DFT results

crystal & space group & functional & result \\
\hline
ScVCrSn & F-43m & r²SCAN & α$_V$/3 at 300 K (r2SCAN, full QHA) 12.4 10⁻⁶/K; percentage of the positive CTE contribution offset by negative-Grüneisen modes at 300 K (r2SCAN) 0.00 % \\
MoTe$_3$O$_9$ & P31c, trigonal & r²SCAN+rVV10 & α$_V$/3 at 300 K (r2SCAN, full QHA) 12.8 10⁻⁶/K; percentage of the positive CTE contribution offset by negative-Grüneisen modes at 300 K (r2SCAN) 2 %; r²SCAN coefficient of thermal expansion along the direction of lowest expansion at 300 K 10.1 10⁻⁶/K; maximum directional CTE α$_{max}$ (r2SCAN, 300 K) 15.2 10⁻⁶/K \\